Calculated properties

ωB97X-D3(BJ) run on reaction of GeCl2(NH2)2 with NH3 to form GeCl(NH2)3 and HCl in the gas phase finished: interatomic distance R(Ge-N) of the newly created bond in the first product = 1.82 Å, first-product Mayer bond order for the newly created Ge–N bond = 1.16, Hirshfeld charge of Ge in the first product = 0.52 e, length of the newly formed H–Cl bond in the second product = 1.28 Å, Mayer bond order of the new H-Cl bond in the second product = 0.99